Task: estimate the r²SCAN+rVV10 result for the band of the O-H stretch of weakly hydrogen-bonded OH bonded to Al (3 modes per cell) at the reacting site before the step O-H* + SiMe3(NMe2) → O-SiMe3* + HNMe2 on OH/H-terminated AlN(101̄0) (one OH on each surface Al, one H on each surface N) (0.9 nm² surface cell).
Answer: harmonic wavenumber (intensity-weighted mean) 3751 cm-1 and harmonic wavenumber with D in place of H 2732 cm-1

Q: What does r²SCAN give for an O atom (bonded to 4 In; 3.96 Å from the defect) at an O vacancy holding two H (charge +2; as one H on metal and a hydroxyl; the missing O was bonded to 3 In; nearest metals In at 2.2 Å, In at 2.3 Å, In at 2.4 Å, In at 3.2 Å and In at 3.2 Å) in am-In₂O₃ (remark: such values missed their lab check; a learned potential made the glass)?
A: The quadrupole coupling C_Q of ¹⁷O is -1.59 MHz and the field-gradient asymmetry η is 0.20.

Q: What does G0W0@ωB97X-D3(BJ)//ωB97X-D3(BJ) give for gaseous In(CH2Ph)Cl2 (name: (benzyl)dichloroindium) (remark: not checked against measurements)?
A: The binding energy of occupied level 2 (counted from the highest, with levels of like energy grouped) is 9.6 eV, the binding energy of occupied level 3 (counted from the highest, with levels of like energy grouped) is 11.1 eV, the binding energy of occupied level 4 (counted from the highest, with levels of like energy grouped) is 11.3 eV, the binding energy of occupied level 5 (counted from the highest, with levels of like energy grouped) is 11.7 eV, the binding energy of occupied level 6 (counted from the highest, with levels of like energy grouped) is 11.9 eV and the binding energy of occupied level 7 (counted from the highest, with levels of like energy grouped) is 12.2 eV.

Q: What does GGA-PBEsol give for one added atom of germanium in NiSi₂ in Fm3̄m (in a Si site, the original Si pushed off it) (remark: not checked against measurements; a lower pair with a displaced host atom isn't counted; the real crystal may never be dilute in its defects; may not be converged with the cell's size)?
A: The formation energy relative to that of Ge's most stable site (extreme Ni-rich limit, where a native defect costs no energy) is 4.01 eV, the formation energy relative to that of Ge's most stable site (extreme Si-rich limit, where a native defect costs no energy) is 3.31 eV and the formation energy relative to that of Ge's most stable site (chemical potentials midway between their two extremes) is 3.66 eV.

Q: What does r²SCAN give for an O atom (bonded to 1 Ga and 2 Zn; 2.77 Å from the defect) at an O vacancy holding one H (charge +1; as H on metal; the missing O was bonded to 1 Ga and 2 Zn; nearest metals Ga at 1.7 Å, Zn at 2.0 Å, Zn at 2.2 Å, Zn at 2.9 Å and Zn at 3.8 Å) in amorphous Ga-Zn oxide (Ga:Zn = 1:1) (remark: such values missed their lab check; a learned potential made the glass)?
A: The quadrupole coupling C_Q of ¹⁷O is 5.33 MHz and the field-gradient asymmetry η is 0.43.

Q: What does r²SCAN give for a nearest-neighbor N_Se–O_Se pair in 2H-WSe₂ (2H polytype, at the measured lattice, charge -1, C3v symmetry, local vibrational mode: the 4th highest of 5, 2-fold degenerate)?
A: The isotope shift of the harmonic wavenumber (¹⁸O in place of ¹⁶O at the defect's O) is -23.6 cm-1.

Task: estimate the PBEsol on HSE06 geometries result for the Mn_Hf defect in hafnon (HfSiO₄) (charge +2, spin 5/2, about Cs symmetry, nucleus: Mn with 6 O at 1.85 to 2.07 Å, part of the defect and with the most spin) (remark: transition-metal guests' couplings missed their lab check; the orbital term is left out, and may be large).
Answer: isotropic ⁵⁵Mn hyperfine coupling a -80.2 MHz and axial ⁵⁵Mn hyperfine coupling b (A∥ = a + 2b) 2.44 MHz

Q: What does ωB97M-V/SMD//B3LYP-D4 give for the aqueous cleavage of the Si-As bond of SiF3-AsH2 (a cluster model of arsenic-doped silicon) by HF (3 additional explicit water molecules, 1 M etchant, associative mechanism) (remark: this method missed its lab check)?
A: The Gibbs energy barrier at 25 °C (largest rise from the reactants or any minimum reached first) is 44.0 kJ/mol, the log10 of the Eyring rate per bond in s⁻¹ (25 °C, 1 mol/L of etchant) is 5.1 and the log10 of the second-order Eyring rate constant per bond in L mol⁻¹ s⁻¹ (25 °C, dilute limit) is 5.1.

Q: What does LC-ωPBE + transition-state theory with a kT/h prefactor give for a Si dangling bond (backed by three Si, a centre of the Pb family) near the interface of SiO₂ on strained Si₀.₇₅Ge₀.₂₅(110), lattice-matched in-plane to Si (0.7 Å into the Si0.75Ge0.25 from interface 2, total charge 0, reaction: Si• + H2O → Si-OH + H) (remark: one path at one site in one model; the bonds that change differ from those named; the released atom ends up bonded, not free; the products have a lower arrangement; not checked against measurements)?
A: The log10 of the zero-point-corrected reverse rate per second (at 125 °C) is 6.1 and the log10 of the zero-point-corrected reverse rate per second (at 400 °C) is 9.1.

Task: estimate the r²SCAN+rVV10 result for the reconstructed C54 TiSi₂(001) slab with 11.5 S per nm² adsorbed (1.57 nm² supercell) (remark: a rebuilt layer, which a real surface needn't reach; from a provisional projection).
Answer: mean ICOHP of the intact back bonds to Si, Ti before the modification (surface Ti bonded to 3 S of the added atoms) -1.90 eV and mean ICOHP of the intact back bonds to Si, Ti after the modification (surface Ti bonded to 3 S of the added atoms) -1.61 eV

Q: What does ωB97M-V//ωB97X-D3(BJ) give for gaseous ScCl(NMe2) (name: chloro(dimethylamido)scandium) (remark: not checked against measurements)?
A: The adiabatic electron affinity is 0.93 eV.

Q: What does binary-encounter-Bethe (BEB) theory on G0W0 levels//ωB97X-D3(BJ) give for gaseous GaHBr (name: bromohydridogallium) (remark: not checked against measurements)?
A: The electron energy at the peak of the ionization cross section is 61 eV.

Q: What does GGA-PBEsol give for the band of the rock of CH3 bonded to C (mixed with the C-C stretch of CH3 bonded to C; 2 modes per cell) at the reacting site after the step O-H* + Ru(EtCp)(dmpd) → O-Ru(EtCp)* + Hdmpd (dmpd = 2,4-dimethylpentadienyl) on (101) surface of α-cristobalite SiO₂ with 4.9 Q³ silanols/nm² (1.6 nm² surface cell) (remark: such values missed their lab check in r2SCAN+rVV10; the product may have lower forms)?
A: The harmonic wavenumber (intensity-weighted mean) is 1047 cm-1.

Task: estimate the r²SCAN result for a Zn atom (with a share of the trapped electrons; neighbours O at 1.94, 2.03 and 2.03 Å; nearest metal Zn at 2.47 Å; 1.72 Å from the defect) at an O vacancy (charge 0; the missing O was bonded to 5 Zn; nearest metals Zn at 1.7 Å, Zn at 1.8 Å, Zn at 2.0 Å, Zn at 2.1 Å and Zn at 2.5 Å) in amorphous InZnO_x (In/Zn = 1/2) (remark: a learned potential made the glass; it may ionize in a larger cell).
Answer: gain of s electrons in the atom's sphere (relative to the same atom without the defect) 0.07

Q: What does TASK on r²SCAN geometries give for CdTe (F-43m) with P replacing 1.56% of the Te atoms (2.3×10²⁰ cm⁻³) (regular array of uncharged dopant atoms, r2SCAN+rVV10-optimized cell of the undoped host, spin-orbit effects omitted) (remark: not checked against measurements)?
A: The shift of the valence band edge on doping (aligned at the host's cores) is 0.038 eV, the spectral weight kept by the valence band edge is 95 %, the share of the valence band edge on P is 3.2 %, the shift of the conduction band edge on doping (aligned at the host's cores) is 0.013 eV, the spectral weight kept by the conduction band edge is 100 % and the share of the conduction band edge on P is 0.7 %.

Task: estimate the HISS result for an O vacancy near the interface of Si4O5N2 on Si(001) (4.7 Å into the amorphous Si4O5N2 from interface 1, total charge 0, reaction: among the atoms of Si-Si + HF, a step that breaks F-H and forms Si-H and Si-F) (remark: one path at one site in one model; a more direct path may be much lower; not checked against measurements).
Answer: energy of the transition state relative to the neutral site alone and HF in the gas 0.44 eV

Task: estimate the transition-state theory with Eckart tunneling on ωB97M-V//ωB97X-D3(BJ) result for Al(C₂H₅)₂Cl + HCl → Al(C₂H₅)Cl₂ + C₂H₆ (gas-phase protonolysis) (remark: this method missed its lab check on rates).
Answer: log10 of the rate constant in cm³ molecule⁻¹ s⁻¹ (100 °C, high-pressure limit) -14.1, log10 of the rate constant in cm³ molecule⁻¹ s⁻¹ (200 °C, high-pressure limit) -13.9, log10 of the rate constant in cm³ molecule⁻¹ s⁻¹ (300 °C, high-pressure limit) -13.7 and log10 of the rate constant in cm³ molecule⁻¹ s⁻¹ (400 °C, high-pressure limit) -13.6

Task: estimate the HSE result for a nearest-neighbor N_O–Si_Hf pair in HfZrO₄ in Pc (polar orthorhombic phase, Hf and Zr in alternate (001) planes, charge +2, spin 1/2, on the O site with 2 Hf and 2 Zr at a mean 2.19 Å, about C1 symmetry, nucleus: O with 1 Si at 1.64 Å, 1 Hf at 2.16 Å and 1 Zr at 2.41 Å, 2.54 Å from the atom with the most spin).
Answer: principal ¹⁷O hyperfine value (smallest in size) -1.64 MHz, principal ¹⁷O hyperfine value (middle in size) -1.91 MHz, principal ¹⁷O hyperfine value (largest in size) -10.8 MHz and core-polarization part of the isotropic ¹⁷O hyperfine coupling 2.15 MHz

Q: What does r²SCAN+rVV10 give for the removal of one surface atom as GaCl3(g) on GaN(10-10), with one OH on each top Ga and one H on each top N, after adsorbing 4.1 HCl per nm² (0.99 nm² cell) (remark: not checked against measurements; a rebuilt layer, which a real surface needn't reach; an upper bound)?
A: The removal energy (at the easiest site found, with any ligands taken from the surface) is 2.43 eV.

Task: estimate the r²SCAN result for VSi2 in P6222 (C40 structure, in shear on (0001) along [-12-10], other stresses relaxed).
Answer: volume change (at 1.4% shear strain) 0.0 %, volume change (at 3.5% shear strain) 0.0 %, volume change (at 7% shear strain) 0.1 %, volume change (at 10.5% shear strain) 0.1 %, volume change (at 14% shear strain) 0.3 % and volume change (at 17.5% shear strain) 0.6 %

Task: estimate the optB88-vdW//rev-vdW-DF2 result for adsorbed Al(C₂H₅)₂I on Al-terminated θ-CuAl₂(001) (remark: the same calculation in rev-vdW-DF2 missed its lab check on binding energies).
Answer: harmonic free energy of adsorption at 10 Pa (300 °C) -0.03 eV and harmonic free energy of adsorption at 10 Pa (400 °C) 0.23 eV

Q: What does DD-PBE0 on HSE06 geometries give for a nearest-neighbor C_B–Mg_B pair in zinc-blende BN (charge -1, spin 1/2, about C1 symmetry, nucleus: C with 3 N at 1.40 to 1.48 Å, part of the defect and with the most spin) (remark: this charge is never the stable one)?
A: The isotropic ¹³C hyperfine coupling a is 231 MHz, the axial ¹³C hyperfine coupling b (A∥ = a + 2b) is 71.8 MHz and the net spin on the atom (in its Voronoi cell) is 0.558 electrons.

Task: estimate the PBEsol (partly with r²SCAN force constants) + T-matrix result for the Sc_In defect in ZB InP (zero net charge) (remark: not checked against measurements).
Answer: lowest resonant phonon-scattering frequency (sharp or broad, from the scattering phase shifts) 2.7 THz

Task: estimate the ωB97X-D3(BJ) result for gaseous Re(N(CH3)2)F5.
Answer: dipole moment 6.98 D